With DFT-r2SCAN, we obtain for Y_{i}^0 in cubic Ga3Y (space group Pm-3m, cubic) (simulation box of 32 atoms) a density of states within about 0.4 eV of the Fermi level of 0.386 states/eV per atom.